Simulation summary

When the reaction Ru(chd)(CO)3 → Ru(chd)(CO)2* + CO (Ru(chd)(CO)3 = tricarbonyl(1,3-cyclohexadiene)ruthenium) at a full inhibitor layer of trimethoxy(propyl)silane (bound by Si(nPr)(OMe)3 + H* → SiC5H13O2* + CH4O; 2.8 per nm²), less one molecule per cell, on a-SiO2 (4.1 OH/nm²) (1.45 nm² supercell, gas pressure 10 Pa) is calculated with transition-state theory on ωB97M-V//r²SCAN+rVV10 (remark: not checked against measurements; an unconfirmed saddle; one patch of a glass that a learned potential made; the separated products may be too high; the slab has a lower form; with estimated vibrations), the log10 of the net rate per site in s⁻¹, ignoring competing reactions (150 °C) is -10.5, the log10 of the net rate per site in s⁻¹, ignoring competing reactions (250 °C) is -8.8 and the log10 of the net rate per site in s⁻¹, ignoring competing reactions (350 °C) is -7.6.